Crystal & Space group & System & Method & Remark & Result & measured \\
\hline
Ga₂Ni₂Cr & P2/m, no. 10 & - & DFT (r2SCAN) & the magnetic order is undecided & net spin moment 0.07 μB per atom & - \\
MoInMgO₄ & Imma, no. 74 & - & r2SCAN+U & - & net spin moment 0.00 μB per atom & - \\
ZrMn₂O₄ & P4₁22, no. 91 & - & r2SCAN+U & - & density ρ 4.92 g cm⁻³; formation energy with respect to competing phases 25 meV atom⁻¹ & - \\
MnCsP & P4/nmm, no. 129 & - & r2SCAN+rVV10 & - & bulk modulus B0 25 GPa & - \\
Co₄La₁₅SrLi₄O₃₂ & C2, no. 5 & - & r2SCAN+U & - & bulk modulus B0 145 GPa & - \\
Ti₈ZrK₉Te₁₈ & C2, no. 5 & - & DFT (r2SCAN) & - & max. atomic moment 1.06 μB; saturation magnetic polarisation Js 0.09 T; absolute DOS spin polarization at EF 100 %; energy change from FM to the most stable non-FM ordering 3 meV per magnetic atom & - \\
SnLi₂S₃ & C2/c, no. 15 & - & r2SCANh & - & computed energy band gap 2.43 eV & band gap = 2.38 eV (monoclinic) \\
Ba₃B₁₉O₇ & C2, no. 5 & - & DFT (r2SCAN) & - & formation energy per atom -1.38 eV atom⁻¹ & - \\
W₃Nb₆La₂NaTe₃O₃₆ & P-3m1, no. 164 & - & DFT-PBEsol & - & bulk modulus B0 73 GPa & - \\
HfPd₂O₅ & P2/m, no. 10 & - & DFT (r2SCAN) & - & formation energy per atom -1.64 eV atom⁻¹ & - \\
Ru3Pt3Ga & P4/nmm & - & DFT (r2SCAN) & - & atomic volume 14.4 Å^3/atom & - \\
BiCsSe₃ & P-1, no. 2 & no spin & DFT (r2SCAN) & - & atomic volume 36.5 Å^3/atom & - \\